First-principles data

* ThPb in Fm3̄m, cubic: r2SCAN meta-GGA net spin moment 0.00 Bohr magnetons per atom
* CdRh2O4 in Fd-3m: r2SCAN meta-GGA net spin moment 0.00 Bohr magnetons per atom
* NaPd₅ in P6/mmm, hexagonal: DFT (PBEsol) net spin moment 0.00 Bohr magnetons per atom
* SiN in P63/mmc: r²SCAN+rVV10 net spin moment 0.00 Bohr magnetons per atom
* lithium aluminum hexafluoride (Li₃AlF₆) in R3, rhombohedral: r2SCAN meta-GGA net spin moment 0.00 Bohr magnetons per atom
* LiNbTe₂ in P3̄m1, trigonal: r2SCAN meta-GGA net spin moment 0.00 Bohr magnetons per atom
* ordered Na₀.₅Li₀.₅YO₂ in C2, monoclinic: r2SCAN meta-GGA net spin moment 0.00 Bohr magnetons per atom
* KSCN in Pbcm: r2SCAN meta-GGA net spin moment 0.00 Bohr magnetons per atom